## Pt(111) surface under thermal ALD of Pt with Pt(CH3)2(CO)2, O2 and H2 supplied in turn, doses: 10 Pa for 2 s then 100 Pa for 10 s then 100 Pa for 10 s, with 5 s purges
a mean-field microkinetic model on RPBE//rev-vdW-DF2 (worse than guessing on published processes) results
remark: this model missed its lab check; the model has no sink for the precursor's carbon, so any that stays limits growth; saturation is unsure, as dense layers rebuild the surface; self-limited growth
net Pt GPC at 400 °C: 2.2 atoms/nm²